DFT results

[r²SCAN] PtAlP (F-43m): flat-surface absorptance averaged over the solar spectrum = 56 %, −ε′/ε″ (532 nm) = 0.00, power reflection coefficient at 532 nm = 34 %, daylight transmittance at a film thickness of 10 nm = 44 %
[r²SCAN] Ta2CN (R-3m): flat-surface absorptance averaged over the solar spectrum = 32 %, −ε′/ε″ (633 nm) = 0.21, power reflection coefficient at 633 nm = 68 %, daylight transmittance at a film thickness of 10 nm = 23 %, reflectivity difference ΔR between polarisations at λ = 633 nm = 17 points, median-to-maximum ratio of the plasma frequencies along the three principal axes = 1
[r²SCAN] Nb2CN (P4/mmm): flat-surface absorptance averaged over the solar spectrum = 23 %, −ε′/ε″ (800 nm) = 1.79, power reflection coefficient at 800 nm = 85 %, daylight transmittance at a film thickness of 10 nm = 43 %, reflectivity difference ΔR between polarisations at λ = 800 nm = 9 points, median-to-maximum ratio of the plasma frequencies along the three principal axes = 1
[r²SCAN] bismuth antimonide (Amm2): flat-surface absorptance averaged over the solar spectrum = 25 %, −ε′/ε″ (633 nm) = 0.97, power reflection coefficient at 633 nm = 76 %, reflectivity difference ΔR between polarisations at λ = 633 nm = 20 points
[r²SCAN] CaGaSi (P-6m2): flat-surface absorptance averaged over the solar spectrum = 54 %, −ε′/ε″ (555 nm) = 0.00, power reflection coefficient at 555 nm = 35 %, daylight transmittance at a film thickness of 10 nm = 43 %, reflectivity difference ΔR between polarisations at λ = 555 nm = 20 points, median-to-maximum ratio of the plasma frequencies along the three principal axes = 1
[r²SCAN] TaNbS (P4/nmm): flat-surface absorptance averaged over the solar spectrum = 41 %, −ε′/ε″ (633 nm) = 0.18, power reflection coefficient at 633 nm = 56 %
[r²SCAN] Pd3PtIn4 (Im-3m): flat-surface absorptance averaged over the solar spectrum = 30 %, −ε′/ε″ (800 nm) = 2.87, power reflection coefficient at 800 nm = 85 %, daylight transmittance at a film thickness of 10 nm = 42 %, reflectivity difference ΔR between polarisations at λ = 800 nm = 0 points, median-to-maximum ratio of the plasma frequencies along the three principal axes = 1
[r²SCAN] HfNbB4 (P6/mmm): flat-surface absorptance averaged over the solar spectrum = 36 %, −ε′/ε″ (633 nm) = 0.45, power reflection coefficient at 633 nm = 62 %, reflectivity difference ΔR between polarisations at λ = 633 nm = 7 points, median-to-maximum ratio of the plasma frequencies along the three principal axes = 1
[r²SCAN] V2IrB2 (P4/mbm): flat-surface absorptance averaged over the solar spectrum = 42 %, −ε′/ε″ (633 nm) = 0.00, power reflection coefficient at 633 nm = 55 %, daylight transmittance at a film thickness of 10 nm = 19 %, reflectivity difference ΔR between polarisations at λ = 633 nm = 14 points, average interband ε_2 from 800 to 2500 nm = 43.8
[r²SCAN] CeMg2Si2-type BaPd2As2: flat-surface absorptance averaged over the solar spectrum = 53 %, −ε′/ε″ (633 nm) = 0.00, power reflection coefficient at 633 nm = 38 %, daylight transmittance at a film thickness of 10 nm = 43 %, reflectivity difference ΔR between polarisations at λ = 633 nm = 5 points, median-to-maximum ratio of the plasma frequencies along the three principal axes = 1
[r²SCAN] ZrCuSi (Pnma): flat-surface absorptance averaged over the solar spectrum = 49 %, −ε′/ε″ (633 nm) = 0.00, power reflection coefficient at 633 nm = 49 %, daylight transmittance at a film thickness of 10 nm = 24 %, reflectivity difference ΔR between polarisations at λ = 633 nm = 6 points, average interband ε_2 from 800 to 2500 nm = 27.2
[r²SCAN] SrAlSi3 (I4mm): flat-surface absorptance averaged over the solar spectrum = 38 %, −ε′/ε″ (300 nm) = 0.80, power reflection coefficient at 300 nm = 67 %, daylight transmittance at a film thickness of 10 nm = 26 %, reflectivity difference ΔR between polarisations at λ = 300 nm = 14 points, median-to-maximum ratio of the plasma frequencies along the three principal axes = 1
[r²SCAN] ZrNi2P2 (I4/mmm): flat-surface absorptance averaged over the solar spectrum = 43 %, −ε′/ε″ (633 nm) = 0.00, power reflection coefficient at 633 nm = 53 %, reflectivity difference ΔR between polarisations at λ = 633 nm = 7 points, median-to-maximum ratio of the plasma frequencies along the three principal axes = 1
[r²SCAN] HfMoSi (F-43m): flat-surface absorptance averaged over the solar spectrum = 30 %, −ε′/ε″ (633 nm) = 1.21, power reflection coefficient at 633 nm = 79 %
[r2SCAN+rVV10] BiThSe (P4/nmm): flat-surface absorptance averaged over the solar spectrum = 49 %, −ε′/ε″ (633 nm) = 0.00, power reflection coefficient at 633 nm = 38 %
[r2SCAN+rVV10] Sr3MgPt2 (P2_1/m): flat-surface absorptance averaged over the solar spectrum = 44 %, average 400–700 nm optical absorption per particle volume for a small spherical nanoparticle in water = 29.4 μm² per μm³
[r²SCAN] CaMg4Pd (Cmcm): flat-surface absorptance averaged over the solar spectrum = 20 %, −ε′/ε″ (532 nm) = 1.73, power reflection coefficient at 532 nm = 78 %, daylight transmittance at a film thickness of 10 nm = 33 %, reflectivity difference ΔR between polarisations at λ = 532 nm = 7 points
[r²SCAN] LiMgCd (P3m1): flat-surface absorptance averaged over the solar spectrum = 28 %, −ε′/ε″ (300 nm) = 2.70, power reflection coefficient at 300 nm = 80 %, daylight transmittance at a film thickness of 10 nm = 18 %, reflectivity difference ΔR between polarisations at λ = 300 nm = 7 points, median-to-maximum ratio of the plasma frequencies along the three principal axes = 0.85
[r²SCAN] Sr2AuSi3 (Fmmm): flat-surface absorptance averaged over the solar spectrum = 59 %, −ε′/ε″ (250 nm) = 0.20, power reflection coefficient at 250 nm = 46 %, daylight transmittance at a film thickness of 10 nm = 26 %
[r²SCAN] MnP-type palladium monogermanide: flat-surface absorptance averaged over the solar spectrum = 41 %, −ε′/ε″ (800 nm) = 0.00, power reflection coefficient at 800 nm = 55 %, daylight transmittance at a film thickness of 10 nm = 20 %, reflectivity difference ΔR between polarisations at λ = 800 nm = 12 points
[r²SCAN] ThBi (Pm-3m): flat-surface absorptance averaged over the solar spectrum = 50 %, −ε′/ε″ (555 nm) = 0.00, power reflection coefficient at 555 nm = 53 %, daylight transmittance at a film thickness of 10 nm = 16 %, reflectivity difference ΔR between polarisations at λ = 555 nm = 0 points, median-to-maximum ratio of the plasma frequencies along the three principal axes = 1
[r²SCAN] CaPdSn2 (Cmcm): flat-surface absorptance averaged over the solar spectrum = 44 %, −ε′/ε″ (633 nm) = 0.00, power reflection coefficient at 633 nm = 50 %, daylight transmittance at a film thickness of 10 nm = 26 %, reflectivity difference ΔR between polarisations at λ = 633 nm = 16 points, average interband ε_2 from 800 to 2500 nm = 21.7
[r²SCAN] SrNiSn3 (I4mm): flat-surface absorptance averaged over the solar spectrum = 39 %, −ε′/ε″ (633 nm) = 0.09, power reflection coefficient at 633 nm = 60 %, daylight transmittance at a film thickness of 10 nm = 19 %
[r²SCAN] SrCu2Ge2 (I4/mmm): flat-surface absorptance averaged over the solar spectrum = 44 %, −ε′/ε″ (633 nm) = 0.00, power reflection coefficient at 633 nm = 34 %, daylight transmittance at a film thickness of 10 nm = 39 %, reflectivity difference ΔR between polarisations at λ = 633 nm = 4 points